First-principles data

crystal  space group  theory  remark  bulk modulus [GPa]  measured
PdZn5  Amm2  DFT (PBEsol)  -  113  -
intermetallic Mg$_{2}$ZrSc$_{5}$Ru$_{4}$  I4/mmm, #139  PET-MAD-S 1.6 (machine-learned potential)  -  76  -
TiSb$_{4}$ (titanium antimonide)  Cmmm, #65  SevenNet-0 (machine-learned potential)  -  66  -
intermetallic Mn$_{2}$Pd$_{3}$Ag$_{5}$Au  Cm, #8  PET-OMat-S (machine-learned potential)  -  111  -
intermetallic Zr$_{2}$Pt$_{2}$Ga  C2/c, #15  PET-MAD-S 1.6 (machine-learned potential)  -  160  -
Ti$_{3}$C$_{2}$N  Immm, #71  DFT (PBEsol)  -  281  -
Sr$_{3}$InO (strontium indium oxide)  Pm$\bar{3}$m, #221  vdW-DF-cx  -  43  -
Cd$_{3}$Mg$_{2}$S$_{4}$Te  R3m, #160  DFT (PBEsol)  -  54  -
intermetallic CuAl$_{4}$  R$\bar{3}$m, #166  EAM (force field)  -  109  -
intermetallic Ti$_{5}$Ni$_{3}$  Im$\bar{3}$m, #229  MACE-MPA-0 (machine-learned potential)  -  134  -
intermetallic Co$_{10}$Ni$_{5}$Pt  Immm, #71  MACE-MPA-0 (machine-learned potential)  -  221  -
intermetallic PtCuAg$_{4}$  C2/m, #12  PET-OMAD-S (machine-learned potential)  -  139  -
intermetallic Pb$_{7}$GaSn  P312, #149  PET-MAD-S 1.6 (machine-learned potential)  -  44  -
WSO$_{2}$  P4/mmm, #123  vdW-DF-C09  -  181  -
intermetallic Ba$_{3}$SrPt$_{3}$  R$\bar{3}$, #148  PET-OMat-S (machine-learned potential)  -  28  -
BaAgF6  R-3m  SevenNet-0 (machine-learned potential)  -  51  -
La$_{6}$Pd$_{3}$PtGe$_{4}$ (lanthanum palladium platinum germanide)  C2, #5  PET-MAD-S 1.6 (machine-learned potential)  -  59  -
intermetallic Ta$_{7}$Cr$_{6}$  R$\bar{3}$m, #166  DFT (PBEsol)  -  237  -
melilite-type ZnSr$_{2}$Ge$_{2}$OS$_{6}$  -  SevenNet-0 (machine-learned potential)  -  41  -
Mg$_{2}$ZnHgTe$_{4}$ (magnesium zinc mercury telluride)  Pm, #6  PET-OMAD-S+D3(BJ) (machine-learned potential)  -  43  -
intermetallic MgCd$_{3}$Sc$_{6}$Ag$_{2}$  I4mm, #107  DFT (PBEsol)  -  75  -
SrAu5Zn  I-4m2  DFT (PBEsol)  -  113  -
MnRhCoZn  F-43m  PET-OMat-S (machine-learned potential)  -  131  -
BaMgS$_{2}$ (barium magnesium sulfide)  Pmmn, #59  PET-OMat-S (machine-learned potential)  -  49  -
intermetallic NbTa$_{7}$Mo  Imm2, #44  SevenNet-l3i5 (machine-learned potential)  -  203  -
As$_{3}$PTe$_{6}$  Cm, #8  rVV10  -  32  -
wurtzite InP  P63mc  PET-OMat-S+D3(BJ) (machine-learned potential)  -  64  InP (zincblende, F-43m): bulk modulus 71.1 GPa (single crystal, 300 K, from measured elastic constants, ultrasonic wave velocities)
intermetallic Rh$_{3}$Pt$_{12}$Cu  P4/mmm, #123  DFT (PBEsol)  -  283  -
CuAsSe$_{2}$  Pnma, #62  MACE-MPA-0+D3(BJ) (machine-learned potential)  -  50  -
Cs2CdNiF6  Fm-3m  r2SCAN meta-GGA  not the ground state  74  -
ordered Na$_{0.25}$Li$_{0.75}$S  C222, #21  DFT (PBEsol)  -  27  -
La2Pt2NiPd7  C2/m  MACE-MPA-0 (machine-learned potential)  -  128  -